First-principles data

Compound	Case	Functional	Remark	Quadrupole coupling C_Q of ¹⁷O [MHz]
a-In-Ga-O (cation ratio In:Ga = 1:5)	O atom (bonded to 3 Ga; 2.71 Å from the defect) at an O vacancy holding one H (charge -1; as H on metal; the missing O was bonded to 3 Ga; nearest metals Ga at 1.8 Å, Ga at 1.9 Å, Ga at 2.2 Å, Ga at 3.3 Å and Ga at 3.9 Å)	HSE06 on r2SCAN geometries	such values missed their lab check; a learned potential made the glass; metals trap two of the electrons, and in HSE06 such forms are almost never as stable as charge +1	5.46